First-principles data

## Hf2MoRu [P4/mmm], (110) slab, 9.1 Å thin film
HSEsol results
work function: 4.38 eV

## V3Mo3Al [P-1], (100) surface, 10.2 Å film
HSE06 results
work function: 4.33 eV

## CaZn2GaSi [I-4m2], (100) surface, 4.0 Å film
LDA results
work function: 4.34 eV

## Ta2WMn, (100) surface slab, around 9 Å thick, {110} surface in the parent cubic setting, substitutional Cu on the outermost Mn sites
HSE12s+SOC results
work function: 4.70 eV